Q: What does r²SCAN+rVV10 give for SnS2 (space group R-3m)?
A: The EFG V$_{zz}$ (Sn) is 1.07 ×10²¹ V/m², the electric field gradient asymmetry η at the tin nucleus is 0.00, the EFG V$_{zz}$ (S) is -5.21 ×10²¹ V/m², the electric field gradient asymmetry η at the sulfur nucleus is 0.00, the magnitude of e²qQ/h at the S site is 8.74 MHz and the highest NQR transition frequency for S is 4.37 MHz.

Task: estimate the r²SCAN+rVV10 result for K$_2$LiSnCl$_5$ (space group Cmc2$_1$).
Answer: EFG V$_{zz}$ (Li) 0.145 ×10²¹ V/m², electric field gradient asymmetry η at the lithium nucleus 0.07, magnitude of e²qQ/h at the Li site 0.141 MHz, highest NQR transition frequency for Li 0.070 MHz, EFG V$_{zz}$ (Sn) -14.9 ×10²¹ V/m² and electric field gradient asymmetry η at the tin nucleus 0.49

Q: What does DFT (r2SCAN) give for LiBeF$_3$ (space group C2/c)?
A: The EFG V$_{zz}$ (Be) is -0.29 ×10²¹ V/m², the electric field gradient asymmetry η at the beryllium nucleus is 0.38, the magnitude of e²qQ/h at the Be site is 0.371 MHz and the highest NQR transition frequency for Be is 0.190 MHz.

Q: What does DFT (r2SCAN) give for Sr5Mg (space group P4/mmm)?
A: The EFG V$_{zz}$ (Mg) is 0.20 ×10²¹ V/m², the electric field gradient asymmetry η at the magnesium nucleus is 0.00, the magnitude of e²qQ/h at the Mg site is 0.948 MHz and the highest NQR transition frequency for Mg is 0.284 MHz.

Task: estimate the r²SCAN+rVV10 result for C$_6$N$_2$Se$_2$S$_2$Cl$_2$ (space group P2$_1$/c).
Answer: EFG V$_{zz}$ (S) -18.8 ×10²¹ V/m², electric field gradient asymmetry η at the sulfur nucleus 0.75, magnitude of e²qQ/h at the S site 31.5 MHz, highest NQR transition frequency for S 17.2 MHz, EFG V$_{zz}$ (Cl) 35.5 ×10²¹ V/m² and electric field gradient asymmetry η at the chlorine nucleus 0.09

Task: estimate the DFT (r2SCAN) result for rhombohedral GaMo$_4$S$_8$.
Answer: EFG V$_{zz}$ (Ga) 0.63 ×10²¹ V/m², electric field gradient asymmetry η at the gallium nucleus 0.00, magnitude of e²qQ/h at the Ga site 2.59 MHz and highest NQR transition frequency for Ga 1.30 MHz

Q: What does DFT (r2SCAN) give for Ca$_3$RhCu (space group Pmmn)?
A: The EFG V$_{zz}$ (Rh) is 4.73 ×10²¹ V/m², the electric field gradient asymmetry η at the rhodium nucleus is 0.07, the EFG V$_{zz}$ (Cu) is 3.81 ×10²¹ V/m², the electric field gradient asymmetry η at the copper nucleus is 0.63, the magnitude of e²qQ/h at the Cu site is 20.3 MHz and the highest NQR transition frequency for Cu is 10.8 MHz.

Task: estimate the r²SCAN+U+rVV10 result for CsZnCrCl$_6$ (space group P312).
Answer: EFG V$_{zz}$ (Cl) -10.4 ×10²¹ V/m², electric field gradient asymmetry η at the chlorine nucleus 0.84, magnitude of e²qQ/h at the Cl site 20.5 MHz and highest NQR transition frequency for Cl 11.4 MHz

Task: estimate the r²SCAN+U result for Cs$_3$SrPu$_2$O$_9$ (space group Cm).
Answer: EFG V$_{zz}$ (Sr) -1.68 ×10²¹ V/m², electric field gradient asymmetry η at the strontium nucleus 0.65, magnitude of e²qQ/h at the Sr site 12.4 MHz and highest NQR transition frequency for Sr 1.99 MHz

Q: What does r²SCAN+rVV10 give for Rb$_2$Sc$_2$ZrTe$_6$ (space group C2/m)?
A: The EFG V$_{zz}$ (Rb) is -3.98 ×10²¹ V/m², the electric field gradient asymmetry η at the rubidium nucleus is 0.01, the magnitude of e²qQ/h at the Rb site is 12.9 MHz, the highest NQR transition frequency for Rb is 6.43 MHz, the EFG V$_{zz}$ (Sc) is -0.74 ×10²¹ V/m² and the electric field gradient asymmetry η at the scandium nucleus is 0.10.

Task: estimate the DFT (r2SCAN) result for Y2Cu3AlGe4 (space group P-4m2).
Answer: EFG V$_{zz}$ (Y) 3.27 ×10²¹ V/m², electric field gradient asymmetry η at the yttrium nucleus 0.04, EFG V$_{zz}$ (Al) -1.10 ×10²¹ V/m², electric field gradient asymmetry η at the aluminum nucleus 0.00, magnitude of e²qQ/h at the Al site 3.89 MHz and highest NQR transition frequency for Al 1.17 MHz

Task: estimate the DFT (r2SCAN) result for PdPuOTe2 (space group P4/nmm).
Answer: EFG V$_{zz}$ (O) -0.24 ×10²¹ V/m², electric field gradient asymmetry η at the oxygen nucleus 0.70, magnitude of e²qQ/h at the O site 0.146 MHz and highest NQR transition frequency for O 0.041 MHz

Task: estimate the DFT (r2SCAN) result for Ti$_4$In$_3$ (space group P6$_3$/m).
Answer: EFG V$_{zz}$ (In) 6.53 ×10²¹ V/m², electric field gradient asymmetry η at the indium nucleus 0.85, magnitude of e²qQ/h at the In site 122 MHz and highest NQR transition frequency for In 19.1 MHz

Q: What does r²SCAN+rVV10 give for CsAgGa$_2$Cl$_8$ (space group P-3)?
A: The EFG V$_{zz}$ (Cs) is 1.32 ×10²¹ V/m², the electric field gradient asymmetry η at the cesium nucleus is 0.00, the magnitude of e²qQ/h at the Cs site is 0.109 MHz, the highest NQR transition frequency for Cs is 0.023 MHz, the EFG V$_{zz}$ (Ag) is -0.73 ×10²¹ V/m² and the electric field gradient asymmetry η at the silver nucleus is 0.00.

Q: What does DFT (r2SCAN) give for PbBiVO$_5$ (space group C2/m)?
A: The EFG V$_{zz}$ (V) is -2.48 ×10²¹ V/m², the electric field gradient asymmetry η at the vanadium nucleus is 0.32, the magnitude of e²qQ/h at the V site is 3.11 MHz and the highest NQR transition frequency for V is 0.660 MHz.

Task: estimate the r²SCAN+rVV10 result for SnNbTe2 (space group P-6m2).
Answer: EFG V$_{zz}$ (Sn) 9.89 ×10²¹ V/m², electric field gradient asymmetry η at the tin nucleus 0.00, EFG V$_{zz}$ (Nb) -5.41 ×10²¹ V/m², electric field gradient asymmetry η at the niobium nucleus 0.00, magnitude of e²qQ/h at the Nb site 41.9 MHz and highest NQR transition frequency for Nb 6.98 MHz

Task: estimate the r²SCAN+rVV10 result for Cs2PtICl3 (space group Amm2).
Answer: EFG V$_{zz}$ (Cs) -5.36 ×10²¹ V/m², electric field gradient asymmetry η at the cesium nucleus 0.97, magnitude of e²qQ/h at the Cs site 0.445 MHz, highest NQR transition frequency for Cs 0.086 MHz, EFG V$_{zz}$ (I) 64.3 ×10²¹ V/m² and electric field gradient asymmetry η at the iodine nucleus 0.15

Task: estimate the DFT (r2SCAN) result for Sc$_3$SiC (space group Pm-3m).
Answer: EFG V$_{zz}$ (Sc) -12.4 ×10²¹ V/m², electric field gradient asymmetry η at the scandium nucleus 0.00, magnitude of e²qQ/h at the Sc site 66.0 MHz, highest NQR transition frequency for Sc 14.1 MHz, EFG V$_{zz}$ (Si) 0.00 ×10²¹ V/m² and EFG V$_{zz}$ (C) 0.00 ×10²¹ V/m²

Q: What does DFT (r2SCAN) give for Cs$_2$Al$_2$O(OH)$_6$ (space group Aea2)?
A: The EFG V$_{zz}$ (Cs) is 8.19 ×10²¹ V/m², the electric field gradient asymmetry η at the cesium nucleus is 0.20, the magnitude of e²qQ/h at the Cs site is 0.679 MHz, the highest NQR transition frequency for Cs is 0.145 MHz, the EFG V$_{zz}$ (Al) is -1.22 ×10²¹ V/m² and the electric field gradient asymmetry η at the aluminum nucleus is 0.43.

Q: What does DFT (r2SCAN) give for Y$_3$Ga$_5$O$_{12}$ garnet?
A: The EFG V$_{zz}$ (Y) is -4.21 ×10²¹ V/m², the electric field gradient asymmetry η at the yttrium nucleus is 0.94, the EFG V$_{zz}$ (O) is 5.89 ×10²¹ V/m², the electric field gradient asymmetry η at the oxygen nucleus is 0.64, the magnitude of e²qQ/h at the O site is 3.64 MHz and the highest NQR transition frequency for O is 1.02 MHz.

Task: estimate the r²SCAN+rVV10 result for Cl₅La₄Ru (space group C2/m).
Answer: EFG V$_{zz}$ (Ru) 31.8 ×10²¹ V/m², electric field gradient asymmetry η at the ruthenium nucleus 0.72, magnitude of e²qQ/h at the Ru site 354 MHz and highest NQR transition frequency for Ru 98.1 MHz

Task: estimate the DFT (r2SCAN) result for KSr(BH4)3 (space group Pna21).
Answer: EFG V$_{zz}$ (K) 0.68 ×10²¹ V/m², electric field gradient asymmetry η at the potassium nucleus 0.08, magnitude of e²qQ/h at the K site 0.989 MHz, highest NQR transition frequency for K 0.495 MHz, EFG V$_{zz}$ (Sr) -1.41 ×10²¹ V/m² and electric field gradient asymmetry η at the strontium nucleus 0.98

Q: What does r²SCAN+U give for CoMnWO$_6$ (space group P-31c)?
A: The EFG V$_{zz}$ (Co) is 8.74 ×10²¹ V/m², the electric field gradient asymmetry η at the cobalt nucleus is 0.00, the magnitude of e²qQ/h at the Co site is 88.7 MHz, the highest NQR transition frequency for Co is 19.0 MHz, the EFG V$_{zz}$ (Mn) is -0.45 ×10²¹ V/m² and the electric field gradient asymmetry η at the manganese nucleus is 0.00.

Q: What does DFT (r2SCAN) give for MgIn$_{12}$Sn$_6$ (space group R-3)?
A: The EFG V$_{zz}$ (Mg) is -0.70 ×10²¹ V/m², the electric field gradient asymmetry η at the magnesium nucleus is 0.00, the magnitude of e²qQ/h at the Mg site is 3.37 MHz, the highest NQR transition frequency for Mg is 1.01 MHz, the EFG V$_{zz}$ (Sn) is 8.00 ×10²¹ V/m² and the electric field gradient asymmetry η at the tin nucleus is 0.63.

Task: estimate the DFT (r2SCAN) result for Ba$_{10}$Sr$_6$Ca (space group P-31m).
Answer: EFG V$_{zz}$ (Sr) -2.06 ×10²¹ V/m², electric field gradient asymmetry η at the strontium nucleus 0.64, magnitude of e²qQ/h at the Sr site 15.2 MHz, highest NQR transition frequency for Sr 2.44 MHz, EFG V$_{zz}$ (Ca) -1.21 ×10²¹ V/m² and electric field gradient asymmetry η at the calcium nucleus 0.99

Task: estimate the r²SCAN+rVV10 result for Cs$_2$SiSe$_3$ (space group C2/m).
Answer: EFG V$_{zz}$ (Si) -3.18 ×10²¹ V/m² and electric field gradient asymmetry η at the silicon nucleus 0.75

Q: What does DFT (r2SCAN) give for Hf$_2$MnRu (space group P4/mmm)?
A: The EFG V$_{zz}$ (Hf) is -11.3 ×10²¹ V/m², the electric field gradient asymmetry η at the hafnium nucleus is 0.53, the magnitude of e²qQ/h at the Hf site is 921 MHz, the highest NQR transition frequency for Hf is 192 MHz, the EFG V$_{zz}$ (Mn) is 0.64 ×10²¹ V/m² and the electric field gradient asymmetry η at the manganese nucleus is 0.00.

Q: What does DFT (r2SCAN) give for PrAgOSe (space group P4/nmm)?
A: The EFG V$_{zz}$ (Se) is 9.03 ×10²¹ V/m² and the electric field gradient asymmetry η at the selenium nucleus is 0.00.

Task: estimate the DFT (r2SCAN) result for RbGdP4O12 (space group P21/c).
Answer: EFG V$_{zz}$ (Rb) -3.44 ×10²¹ V/m², electric field gradient asymmetry η at the rubidium nucleus 0.50, magnitude of e²qQ/h at the Rb site 11.1 MHz, highest NQR transition frequency for Rb 5.77 MHz, EFG V$_{zz}$ (Gd) 10.4 ×10²¹ V/m² and electric field gradient asymmetry η at the gadolinium nucleus 0.89

Task: estimate the r²SCAN+rVV10 result for Sc$_4$Bi$_3$Te (space group Cmmm).
Answer: EFG V$_{zz}$ (Te) 1.09 ×10²¹ V/m² and electric field gradient asymmetry η at the tellurium nucleus 0.54

Task: estimate the DFT (r2SCAN) result for HfGeTe (space group P4/nmm).
Answer: EFG V$_{zz}$ (Hf) 4.38 ×10²¹ V/m², electric field gradient asymmetry η at the hafnium nucleus 0.00, magnitude of e²qQ/h at the Hf site 357 MHz, highest NQR transition frequency for Hf 76.5 MHz, EFG V$_{zz}$ (Ge) -16.7 ×10²¹ V/m² and electric field gradient asymmetry η at the germanium nucleus 0.00

Q: What does r²SCAN+U give for MgTi$_3$V$_5$O$_{16}$ (space group P1)?
A: The EFG V$_{zz}$ (Mg) is 0.70 ×10²¹ V/m², the electric field gradient asymmetry η at the magnesium nucleus is 0.37, the magnitude of e²qQ/h at the Mg site is 3.35 MHz and the highest NQR transition frequency for Mg is 0.978 MHz.